Computed values

compound & space group & system & functional & result \\
\hline
Sr-åkermanite (Sr2MgSi2O7) & P-421m & at 300 K & r²SCAN & lattice thermal conductivity 2.9 W/(m K); isotopically pure lattice thermal conductivity 2.9 W/(m K); lattice thermal conductivity in 100 nm grains 2.2 W/(m K); lattice thermal diffusivity 1.4 mm²/s; isochoric heat capacity 2.10 MJ/(m³ K); heat capacity weighted anharmonic linewidth percent of frequency 2.9 \\
As2 Co2 Cu1 O8 & P$\bar{1}$ & at T = 600 K & r2SCAN+U & lattice thermal conductivity 3.6 W/(m K); isotopically pure lattice thermal conductivity 3.6 W/(m K); lattice thermal conductivity in 100 nm grains 2.9 W/(m K); lattice thermal diffusivity 1.2 mm²/s; isochoric heat capacity 3.13 MJ/(m³ K); heat capacity weighted anharmonic linewidth percent of frequency 4.0 \\
Ba3TeO6 & R-3 & at 300 K & r²SCAN & lattice thermal conductivity 2.8 W/(m K); isotopically pure lattice thermal conductivity 2.8 W/(m K); lattice thermal conductivity in 100 nm grains 1.9 W/(m K); lattice thermal diffusivity 1.5 mm²/s; isochoric heat capacity 1.83 MJ/(m³ K); heat capacity weighted anharmonic linewidth percent of frequency 2.2 \\
Be1 Cu2 Sn1 Te4 & I$\bar{4}$ & at T = 300 K & r2SCAN+rVV10 & lattice thermal conductivity 9.3 W/(m K); isotopically pure lattice thermal conductivity 9.6 W/(m K); lattice thermal conductivity in 100 nm grains 4.2 W/(m K); lattice thermal diffusivity 6.4 mm²/s; isochoric heat capacity 1.46 MJ/(m³ K); heat capacity weighted anharmonic linewidth percent of frequency 1.0 \\
As1 Co1 O6 Rh1 & P$\bar{3}$1c & at T = 300 K & r2SCAN+U & lattice thermal conductivity (a) 18 W/(m K); lattice thermal conductivity (b) 18 W/(m K); lattice thermal conductivity (c) 8.4 W/(m K) \\
CrIrF6 & R-3 & at 300 K & r2SCAN+U & lattice thermal conductivity 17 W/(m K); isotopically pure lattice thermal conductivity 17 W/(m K); lattice thermal conductivity in 100 nm grains 11 W/(m K); lattice thermal diffusivity 6.2 mm²/s; isochoric heat capacity 2.79 MJ/(m³ K); heat capacity weighted anharmonic linewidth percent of frequency 1.8 \\
Au1 Ga1 O2 & P6$_{3}$/mmc & at T = 600 K & r²SCAN & lattice thermal conductivity (a) 9.0 W/(m K); lattice thermal conductivity (b) 9.0 W/(m K); lattice thermal conductivity (c) 13 W/(m K) \\
Fe1 Mn1 O6 Si2 & C2/c & at T = 300 K & r2SCAN+U & lattice thermal conductivity (a) 3.4 W/(m K); lattice thermal conductivity (b) 3.6 W/(m K); lattice thermal conductivity (c) 6.4 W/(m K) \\